Computed values

We ran transition-state theory with Eckart tunneling on ωB97M-V//ωB97X-D3(BJ) on the bimolecular gas-phase abstraction step O + SiH₂Cl₂ → SiHCl₂ + OH and found that its log10 of the high-pressure-limit rate constant (cm³ molecule⁻¹ s⁻¹) at 100 °C is -12.1, its log10 of the high-pressure-limit rate constant (cm³ molecule⁻¹ s⁻¹) at 200 °C is -11.9, its log10 of the high-pressure-limit rate constant (cm³ molecule⁻¹ s⁻¹) at 300 °C is -11.8 and its log10 of the high-pressure-limit rate constant (cm³ molecule⁻¹ s⁻¹) at 400 °C is -11.7.
We ran HSE06 on r2SCAN geometries on an O atom (bonded to 3 In and 1 Ga at 1.93 to 2.55 Å) in amorphous oxide of In and Ga in the atomic ratio 1:1 (melt-quench model no. 1, without defects) (remark: such values missed their lab check; a learned potential made the glass) and found that its ¹⁷O QCC (C_Q) is 2.77 MHz.
We ran DFT (r2SCAN) on an O atom (bonded to 1 In and 2 Ga; to 1 In, 2 Ga and 1 Zn without the defect; 3.42 Å from the defect) at an O vacancy (charge 0; the missing O was bonded to 2 In and 1 Ga; nearest metals Ga at 1.2 Å, In at 1.8 Å, In at 2.6 Å, Ga at 3.3 Å and Zn at 3.6 Å) in InGaZnO₄ in a low-density amorphous state at 5.53 g/cm³ (remark: not checked against measurements; a learned potential made the glass; with the core hole its sign may differ) and found that its initial-state ΔBE(O 1s) vs. the O mean in the defect-free film is 0.17 eV and its O 1s BE shift (initial state only, same atom, defective minus pristine) is -0.45 eV.
When a parallel bilayer of GaS on H-MoTe2 in AbA BccB stacking (site order bottom to top, uppercase = anion, coherently strained layers) is calculated with rev-vdW-DF2 (remark: not checked against measurements), the dipole potential step (upper vacuum relative to lower vacuum) is -27.2 mV, the interlayer C-mode frequency (rigid-layer approximation) is 16.7 cm-1 and the layer-breathing mode (LBM) frequency for rigid layers is 27.3 cm-1.
We ran rev-vdW-DF2 on the band of the O-H stretch of hydrogen-bonded OH bonded to Si (the 3rd highest in wavenumber of 3 such; one mode per cell) at the reacting site after the step O-H* + Si(nPr)(OMe)3 → O-Si(nPr)(OMe)2* + MeOH on (101) surface of α-cristobalite SiO₂ with 4.9 Q³ silanols/nm² (1.6 nm² supercell) (remark: such values missed their lab check in r2SCAN+rVV10; the product may have lower forms) and found that its harmonic vibrational frequency is 3177 cm-1.
When the reaction Si-O + H2O → Si-OH + H-O of one molecule with one Si-O bond in OSG (SiCOH) with one methyl group per Si atom (modeled as Si₂₂C₂₂O₃₃H₆₆) (activated complex for one scissile bond of 1.62 Å, chosen for a low-energy TS, Si under attack linked to 3 O and 1 C, leaving-group O linked to 2 Si at 152° to that bond) is calculated with r2SCAN+rVV10 (remark: the glass is a bond-switching model), the imaginary frequency ν‡ with the rest of the glass network frozen is 545 cm-1, the interatomic distance from the attacked Si center to the leaving-group O is 2.02 Å, the Si···O separation of the attacked centre and the guest molecule's O is 1.77 Å, the distance between the attacking molecule's oxygen and the transferring hydrogen is 1.09 Å and the d(O_leaving–H_transferred) is 1.34 Å.
When the band of the symmetric N-H stretch of NH2 bonded to two Hf (4 modes per cell) on aminated monoclinic HfO2(001), with 3.8 bridging NH2 and 3.8 bridging OH per nm² (1.1 nm² cell) is calculated with rev-vdW-DF2 (remark: such values missed their lab check in r2SCAN+rVV10), the intensity-weighted harmonic frequency ΣI_iω_i/ΣI_i is 3377 cm-1.
When a parallel-plate capacitor of wurtzite-type Al₀.₆₇Sc₀.₃₃N(0001) with both Cu(111) plates grounded (8 cation layers, ordered zigzag chains of the minority cation, mismatch taken up by straining the fcc Cu, abrupt interfaces, no domain walls) is calculated with r2SCAN+rVV10 (remark: not checked against measurements), the min. principal electrode strain for lattice matching to the film (tensile > 0) is -3.3 % and the maximum in-plane principal strain applied to the electrode to match the film (positive for tension) is -2.8 %.
We ran LC-ωPBE on a near-interface Si dangling bond with three Si back-bonds at Al₂O₃/Si(001) (0.5 Å into the Si from interface 2, the lower (001) face of Si against Al2O3, total charge 0, reaction: Si• + HF → Si-F + H) (remark: one path at one site in one model; the released atom ends up bonded, not free; an end point may not be fully relaxed; more than one step, with one saddle converged; the path dips below its start; not checked against measurements) and found that its Ea,fwd is 0.80 eV.
When a single Al atom adsorbed on Al(110) is calculated with r2SCAN+rVV10, the adatom–Al bond length (shortest) at the most stable site is 2.71 Å, the adsorption height at the most stable site, measured from the clean surface's topmost atom is 1.40 Å, the Bader charge in the ground-state adsorption site is 0.00 e and the absolute Hirshfeld spin moment of the adatom at its most stable site is 0.00 Bohr magnetons.
We ran DD-r2SCAN on the C–H complex (C_{Si}–Hᵢ) in β-silicon nitride (P6₃/m) (spin-polarized, total moment 0 μB at charge state +1 and 1 μB at charge state 0) (remark: one charge is never the lowest (negative U); one vibration describes it poorly; such values missed their lab check) and found that its Huang–Rhys factor in charge state +1, starting from the geometry of charge state 0 is 11, its ħω_eff, charge state q = +1, along the +1/0 configuration coordinate is 120 meV, its Huang–Rhys factor in charge state 0, starting from the geometry of charge state +1 is 8.8, its ħω_eff, charge state q = 0, along the +1/0 configuration coordinate is 121 meV, its emission FWHM at 0 K for electron capture in charge state +1 is 0.53 eV and its PL band width W(0 K) for hole capture by the 0 state is 0.65 eV.
We ran optB88-vdW//r2SCAN+rVV10 on the reaction [C6H5N]H* + Ru(EtCp)2 → [C6H5N]Ru(EtCp)* + EtCpH (Ru(EtCp)2 = bis(ethylcyclopentadienyl)ruthenium) at a full inhibitor layer of aniline (bound by aniline → C6H6N* + ½ H2; 3.4 per nm²) on bare WC(0001), ending in W (0.88 nm² surface unit cell) (remark: not checked against measurements; crowded by its periodic images) and found that its surface reaction barrier starting from the adsorbed state is 2.01 eV.
When (bis(trimethylsilyl)amido)diethylindium adsorbed on hydroxylated α-Al2O3(0001), with 15.3 bridging OH per nm² (0.73 intact molecules per nm²) is calculated with r2SCAN+rVV10 (remark: not checked against measurements), the adsorption energy E_ads (negative = exothermic) is -1.57 eV.
We ran r2SCAN ΔSCF on r2SCAN+rVV10 geometries on an F atom (in F5W; bonded to W, and to Si of the surface) of reacted WF6 (split into F5W (on Si) and F (on Si)) on clean NiSi(010) (Pnma setting, b the shortest axis) (areal coverage of 0.89 per square nanometer) (remark: not checked against measurements; the thin slab distorts; the surface is metastable, as it has a lower form; other products may be lower) and found that its F 1s XPS chemical shift referenced to F bonded to W in the free WF₆ molecule after addition of the adsorbate-free surface's work function is -2.59 eV, its F 1s initial-state shift vs. W-bound F in WF₆(g), adsorbate-free surface work function added is -0.12 eV and its screening term in ΔEB(F 1s) relative to W-bound F in WF₆(g), with the adsorbate-free work function φ added to the Fermi-referenced EB is -2.47 eV.
When the V_O+H complex in a-GaZnO with Ga:Zn = 5:1 (charge +1, H coordinated to Ga at 1.56 Å, nearest-neighbour O of H at 2.43 Å) is calculated with DFT (r2SCAN) (remark: a learned potential made the glass; this method's wavenumbers just missed their lab check), the highest harmonic vibrational frequency of H is 1907 cm-1 and the QB(H) is -0.44 e.
We ran LAK on r2SCAN geometries on a Zn atom (bonded to 4 O; 3.47 Å from the defect) at an O vacancy (charge 0; the missing O was bonded to 1 In, 1 Ga and 2 Zn; nearest metals Ga at 1.5 Å, In at 2.0 Å, Zn at 2.1 Å, Zn at 2.8 Å and Zn at 2.9 Å) in amorphous multicomponent oxide with In, Ga and Zn cations in a mole ratio of 5:1:6 (remark: such values missed their lab check; a learned potential made the glass) and found that its QCC C_Q for Zn-67 is -16.3 MHz.
We ran DFT (r2SCAN) on NbAu₂ (P6/mmm) (after r2SCAN structural relaxation) (remark: the lattice has imaginary phonons at 295 K in one or more functionals) and found that its average Fermi velocity is 7.71 ×10⁵ m/s.
When the reaction ZnCl2* + PEt3(g) → ZnCl2(PEt3)* at a top Zn atom (originally bonded to 3 O) on bare wurtzite ZnO(10-10) (1.34 nm² cell) is calculated with ωB97M-V//r2SCAN+rVV10 (remark: not checked against measurements; a state may be metastable), the ligand-uptake reaction energy is -1.65 eV.
When SrCdGe (Pnma) (geometry optimized at the r²SCAN level, axis convention b < a < c) is calculated with DFT (r2SCAN) (remark: its Fermi surface is small, so slight doping could change this greatly), the product of bulk resistivity and electron mean free path for current along a, with constant mean free path is 235 ×10⁻¹⁶ Ω m², the b-axis ρ₀λ figure of merit in the constant-mean-free-path approximation is 164 ×10⁻¹⁶ Ω m², the (ρ₀λ)_c, constant mean free path is 121 ×10⁻¹⁶ Ω m² and the resistivity-mean free path product ρλ in the constant-λ approximation (from the orientationally averaged conductivity) is 161 ×10⁻¹⁶ Ω m².
When the bond scission of adsorbed CH₃NHCH₂ that gives CH₃NHCH* and H* on ruthenium (101̄1) is calculated with optB88-vdW//rev-vdW-DF2 (remark: not checked against measurements), the energy of reaction with all species adsorbed separately is -0.30 eV.
When one He atom in amorphous SiCN:H with a hydrogen content of 39 at.% (simulation cell Si₃₆N₂₂C₂₈H₅₄) is calculated with r2SCAN on r2SCAN+rVV10 geometries (remark: not checked against measurements; the glass is a bond-switching model), the solution energy at the most stable site (relative to the free gas, negative if bound, median of 5 cells) is 0.00 eV.
When an adlayer of acac on Al-terminated θ-CuAl2(001) (1.46 nm² cell, acac: acetylacetonate) is calculated with r2SCAN+rVV10//rev-vdW-DF2 (remark: not checked against measurements; the surface itself rearranges; lies above a mixture of thinner and denser layers in rev-vdW-DF2; may be too high, as it was run without spin), the E_f/adsorbate (mean) at 2.1 per nm², gas references CH₄, H₂O and H₂ is 3.04 eV.
When gaseous ZrF4 (name: zirconium tetrafluoride) is calculated with B2GP-PLYP-D3(BJ)//ωB97X-D3(BJ) (remark: not checked against measurements), the adiabatic ionization potential is 14.03 eV, the EA_adiab is 0.55 eV and the E(neutral) − E(anion) at the anion's equilibrium geometry is 1.83 eV.
When the gas-phase ion-pair formation e⁻ + RuI2(CO)4 → RuI2(CO)3⁻ + CO⁺ + e⁻ is calculated with B2GP-PLYP-D3(BJ)//ωB97X-D3(BJ) (remark: not checked against measurements), the reaction threshold energy from thermochemistry at 0 K is 12.40 eV.